| Crystal | System | Method | Principal ¹⁷O hyperfine value (smallest in size) [MHz] | Principal ¹⁷O hyperfine value (middle in size) [MHz] | Principal ¹⁷O hyperfine value (largest in size) [MHz] | Core-polarization part of the isotropic ¹⁷O hyperfine coupling [MHz] |
|---|---|---|---|---|---|---|
| baddeleyite-type HfO2 | niobium atom occupying a hafnium lattice site neighboring a lanthanum atom occupying a hafnium lattice site, charge -1, spin 1/2, about C1 symmetry, nucleus: O with 1 Hf at 2.01 Å, 1 Nb at 2.02 Å and 1 La at 2.39 Å, 2.02 Å from the atom with the most spin | DFT-HSE06 | -6.91 | 7.65 | 9.00 | 2.14 |
| corundum (Al2O3) | magnesium atom occupying an aluminum lattice site neighboring a gallium atom occupying an aluminum lattice site, charge 0, spin 1/2, about C1 symmetry, nucleus: O with 2 Al at 1.84 to 1.95 Å and 1 Mg at 2.02 Å, with the most spin | DFT-HSE06 | 67.0 | 67.5 | -266 | 92.9 |